First-principles data

According to r²SCAN+rVV10, HfTiN2 (P4/mmm) (on the lattice of HfZrN2) has a computed band gap of 0.00 eV.